Simulation summary

When valence-band holes in trigonal InAlTeO₆ in P3̄1c is calculated with HSE06+SOC (remark: The holes are so heavy that they may hop rather than move in bands, which the calculation assumes), the Seebeck coefficient at 300 K (doping 1e+18 per cm³) is 830 μV/K, the Seebeck coefficient at 300 K (doping 1e+19 per cm³) is 632 μV/K, the Seebeck coefficient at 300 K (doping 1e+20 per cm³) is 434 μV/K and the Seebeck coefficient at 300 K (doping 1e+21 per cm³) is 238 μV/K.